Computed values

Compound & Space group & Method & Result \\
\hline
MnP-type MoAs & Pnma & r2SCAN+rVV10 & density 8.80 g/cm³; cohesive energy 4.82 eV/atom; states at Fermi level 0.496 per eV per atom \\
HfZnP & P3m1, No. 156 & r2SCAN+rVV10 & density 8.75 g/cm³; energy above competing phases 58 meV/atom; cohesive energy 4.89 eV/atom; states at Fermi level 0.26 per eV per atom \\